DFT results

We ran r2SCAN+SOC on a neutral Zr-on-Sc antisite (site 2 of 3) in Sc5ZrP6 (C2/m) (36-atom cell, from the pure elements) (remark: doubtful: it includes the strain energy of another functional's geometry) and found that its E_f is 0.25 eV.
When a neutral Sc-on-Ti antisite (Sc_Ti) in Ba3ScTi2O9 (P-3m1, no. 164) (30 atoms per supercell, pure elements as reference) is calculated with MACE-MPA-0 (machine-learned potential), the E_f is 1.74 eV.
We ran PBEsol on a neutral Fe vacancy (site 2 of 4) in Hf3Fe8Ga (Cm) (36-atom cell, from the pure elements) and found that its E_f is 2.78 eV.
We ran HSE06 on a neutral Cs interstitial in CsTiO6I (P312) (27-atom cell, from the pure elements) (remark: doubtful: it includes the strain energy of another functional's geometry) and found that its E_f is -0.64 eV.
We ran r²SCAN on a neutral H vacancy (V_H) in Li4RuH6 (R-3c, no. 167) (44 atoms per supercell, pure elements as reference) and found that its E_f is 1.65 eV.
When a neutral B vacancy (V_B) in LaOs2B2 (Fddd, no. 70) (30 atoms per supercell, pure elements as reference) is calculated with PBEsol, the E_f is 3.12 eV.
When a neutral Te self-interstitial (Te_i) in Sn2Ge6Se7Te (Pm, no. 6) (32 atoms per supercell, pure elements as reference) is calculated with rVV10, the E_f is 2.00 eV.
We ran SevenNet-l3i5 (machine-learned potential) on a neutral N vacancy (V_N) (site 3 of 8) in In6GaAlN8 (Cm, no. 8) (32 atoms per supercell, pure elements as reference) and found that its E_f is 3.11 eV.
We ran r2SCAN+D3(BJ) on a neutral Au vacancy (V_Au) (site 2 of 2) in KAuCl4 (P21/c, no. 14) (24 atoms per supercell, pure elements as reference) (remark: doubtful: it includes the strain energy of another functional's geometry) and found that its E_f is 3.19 eV.
When a neutral Sn self-interstitial (Sn_i) in NiGaSn (F-43m, no. 216) (24 atoms per supercell, pure elements as reference) is calculated with PBEsol, the E_f is 2.72 eV.
When the neutral H interstitial (H_i) in KAgZrF6 (P312, no. 149) (27 atoms per supercell, pure elements as reference) is calculated with PBEsol, the E_f is 0.89 eV.
We ran r²SCAN on a neutral Au vacancy (V_Au) in Pt4PdAu (P4/mmm, no. 123) (24 atoms per supercell, pure elements as reference) and found that its E_f is 0.86 eV.